## tetragonal BiCu3Pd4 [P4/mmm]
DFT-r2SCAN results
mean Pd Bader volume: 16.3 Å³
mean Cu Bader volume: 11.6 Å³
mean Bi Bader volume: 18.7 Å³

## rhombohedral URb2Te3O12 [R-3m]
DFT-r2SCAN results
mean Rb Bader volume: 30.1 Å³
mean U Bader volume: 15.6 Å³
mean Te Bader volume: 9.1 Å³
mean O Bader volume: 15.8 Å³

## BaPa2O6 [P-3m1]
DFT-r2SCAN results
mean Ba Bader volume: 22.9 Å³
mean Pa Bader volume: 15.3 Å³
mean O Bader volume: 13.3 Å³

## tetragonal Ga4Ru5Fe [P4/mmm]
DFT-r2SCAN results
mean Fe Bader volume: 10.0 Å³
mean Ru Bader volume: 16.1 Å³
mean Ga Bader volume: 10.8 Å³

## C12H14O6 [C2221]
r2SCAN+rVV10 results
mean C Bader volume: 8.5 Å³
mean H Bader volume: 5.4 Å³
mean O Bader volume: 16.1 Å³

## Cs2ZrO3 [Cmcm]
DFT-r2SCAN results
mean Cs Bader volume: 33.0 Å³
mean Zr Bader volume: 11.6 Å³
mean O Bader volume: 17.7 Å³

## hexagonal SnRhPr [P-62m]
DFT-r2SCAN results
mean Pr Bader volume: 20.4 Å³
mean Rh Bader volume: 23.6 Å³
mean Sn Bader volume: 23.7 Å³

## trigonal Sn6CaBa2 [P-3m1]
DFT-r2SCAN results
mean Ba Bader volume: 30.0 Å³
mean Ca Bader volume: 16.0 Å³
mean Sn Bader volume: 35.7 Å³

## orthorhombic Au5Pd2Mn [Pbam]
DFT-r2SCAN results
mean Mn Bader volume: 10.9 Å³
mean Pd Bader volume: 15.8 Å³
mean Au Bader volume: 18.0 Å³

## monoclinic VBaKS4 [P21/m]
r2SCAN+rVV10 results
mean K Bader volume: 21.8 Å³
mean Ba Bader volume: 26.1 Å³
mean V Bader volume: 9.5 Å³
mean S Bader volume: 33.4 Å³

## KAcPo2 [R-3m]
r2SCAN+rVV10 results
mean K Bader volume: 23.3 Å³
mean Ac Bader volume: 28.8 Å³
mean Po Bader volume: 60.2 Å³

## monoclinic YBa3Sb3 [C2/c]
r2SCAN+rVV10 results
mean Ba Bader volume: 31.0 Å³
mean Y Bader volume: 18.9 Å³
mean Sb Bader volume: 52.7 Å³